Computed values

| Compound | Space group | System | Functional | Calculated band gap [eV] |
|---|---|---|---|---|
| CaBiSe3 | C2/m | on the lattice of BaBiSe3 | LDA | 1.08 |
| Ca2AlBiO6 | I4/m | - | HSE | 3.12 |
| MgPt3Ag2 | P-3m1 | - | HSE | 0.00 |
| Ra2SO | Imm2 | - | HSE | 2.82 |
| ZnCdBr4 | P2221 | - | HSE | 4.16 |
| VSb2 | I4/mcm | -2% biaxial strain in the (110) plane | HISS | 0.00 |
| CaPtAsN | P4/nmm | - | HSE | 0.00 |
| CdPbF6 | R-3 | on the lattice of MgPbF6 | QSGW | 7.37 |
| SrPd2SiAs | I4mm | - | PBEsol+DMFT | 0.00 |
| MgCdHgSe3 | P-4m2 | - | HSE | 1.40 |
| GaAl2PAs2 | P3m1 | at 2 GPa | HSE | 1.91 |
| Ga2AlP2As | I-4m2 | -0.75% biaxial strain in the (001) plane | r2SCAN-L | 1.66 |
| AgZn2GaTe4 | I-42m | - | GW (G0W0@r2SCAN) | 1.85 |
| LiGeP | R3m | - | B3PW91 | 1.34 |
| YAu2In | Fm-3m | on the lattice of ZrAu2In | HSE | 0.00 |
| ScPd2Sb | I4/mmm | - | HISS | 0.00 |
| Ba2NF | R-3m | - | HSE | 1.93 |
| L12 VPd3 | - | - | r²SCAN | 0.00 |
| Rh5Cu | P4/mmm | - | HISS | 0.00 |
| Hg2AtBr3 | Cm | - | HSE06+D3(BJ) | 2.72 |
| Sc3Al2GaN6 | P3m1 | - | HISS | 4.69 |
| ZrPdGeSi | Pmn2_1 | on the lattice of ZrNiGeSi | HSE12s | 0.00 |
| PtPdSe4 | C2/m | - | r2SCAN+D3(BJ) | 0.00 |
| HfPd6Zn | P4/mmm | +1.5% biaxial strain in the (001) plane | HSE | 0.00 |